Computed values

EAM (force field) run on orthorhombic Cu3Co2PtNi2 [Fmmm] finished: volume per atom = 11 Å3/atom
DFT-HSE06 run on trigonal Zr3NbMg2C2 [P3m1] (remark: without LO-TO splitting) finished: ω_max(Γ) = 601 cm⁻¹
DFT-r2SCAN run on rhombohedral Na2Cu2CaBi2 [R-3m] finished: ρ = 6.048 g cm⁻³, mean distance to the closest neighbouring atom = 2.907 angstrom, unit-cell edge length a = 4.649 angstrom, cell length c = 27.77 angstrom, ⟨d_NN⟩ (Cu site, 3-fold coordination) = 2.688 angstrom
PBEsol+DMFT run on monoclinic Fe2Au6Ni [C2/m] finished: largest screened d-shell local moment in the paramagnetic phase = 2.737 μB, highest instantaneous on-site magnetic moment of the d electrons = 2.853 μB